Simulation summary

We ran DFT-r2SCAN on the Ga vacancy near the interface between Al<sub>2</sub>O<sub>3</sub> and Ga-terminated GaAs(001) (9.0 Å into the GaAs from interface 2, the lower cation-terminated (001) face of GaAs against Al2O3, at a site bonded to 4 As) (remark: one site in one model; the same calculation in HSE06 missed its lab check) and found that its effective correlation energy U (charge -2) is 0.36 eV.